Calculated properties

| Crystal | Symmetry | Case | Functional | Result |
|---|---|---|---|---|
| iron iodine boracite | R3c | - | r²SCAN+U | maximum on-site magnetic moment 3.40 μB; saturation magnetization 0.00 T; energy change from FM to the most stable non-FM ordering -13 meV per magnetic atom |
| TaI4 | Cmc21 | - | DFT-HSE06 | theoretical band gap 1.24 eV |
| BiGaMgTe | Pmm2 | - | r²SCAN+rVV10 | atomic volume 32.5 A^3/atom |
| Ga2BaSe4 | I422 | - | DD-r²SCANH with spin-orbit coupling | DD-r²SCANH Eg(min. direct) − Eg(fundamental) 0.41 eV |
| Bi5Mg4Li7 | I-4 | - | DFT-HSE06 | theoretical Eg (direct) 1.18 eV |
| kesterite ZnCu2SiTe4 | - | - | r²SCAN+rVV10 | shear elastic modulus 28 GPa; E 73 GPa |
| B2CO5 | C2 | no spin | DFT-PBE | crystal density 2.07 g/cm^3; cohesive energy (E_coh) 6.30 eV per atom |
| OsSrSiO5 | C2/c | - | DFT-r2SCAN | atomic volume 12.4 A^3/atom |
| VAsO4 | Cmcm | - | r²SCAN+U | crystal density 4.54 g/cm^3; energy relative to the most stable decomposition products 2 meV/atom |
| ReNbO4Br4 | C2 | - | r²SCAN+rVV10 | magnetization M 0.00 Bohr magnetons per atom |
| InAuPtSc | F-43m | - | DFT-PBE | E_f -0.76 eV per atom |
| RbICl | C2/m | - | DFT-PBE | E_f -1.29 eV per atom |